Calculated properties

Task: estimate the r2SCAN+U result for K2Na2W3MoO12 (Amm2).
Answer: magnetic polarization J 0.12 T and spin polarization at E_F 1 %

Q: What does r²SCAN give for hexagonal RhWP₂ (P6₃/mmc, no. 194)?
A: The average volume per atom is 14.5 Å³/atom.

Q: What does r2SCAN+U give for monoclinic NpCuAg₂O₆ (C2/m, no. 12)?
A: The 5f orbital population per Np atom (occupied states) is 3.6, the occupied Np 5f band center relative to the Fermi level is -2.75 eV, the 2p orbital population per O atom (occupied states) is 4.6 and the occupied O 2p band center relative to the Fermi level is -3.42 eV.

Task: estimate the r²SCAN result for CrFe3Ir12 (P4/mmm).
Answer: first-neighbor distance r(Fe–Ir) 2.65 angstrom, first-neighbor distance r(Cr–Ir) 2.68 angstrom and first-neighbor distance r(Ir–Ir) 2.68 angstrom

Task: estimate the r²SCAN result for Sc3MnPd2 (Pmmm).
Answer: logarithmic derivative of the magnetic moment with respect to volume 0.63 and B 93.9 GPa

Q: What does r2SCAN+rVV10 give for the 121Sb Mössbauer spectrum of trigonal Mg₅BaSb₄ (P3̄m1, no. 164)?
A: The mean IS (vs. InSb) is 1.34 mm/s.

Q: What does r²SCAN give for Li2RaGeS4 (I-42m)?
A: The first-neighbor distance r(Ge–S) is 2.22 angstrom, the first-neighbor distance r(Li–S) is 2.57 angstrom and the first-neighbor distance r(Ra–S) is 3.23 angstrom.

Q: What does r²SCAN give for Ti5Mn2Ga (I4/mmm)?
A: The electronic DOS at the Fermi energy is 0.65 per eV per atom.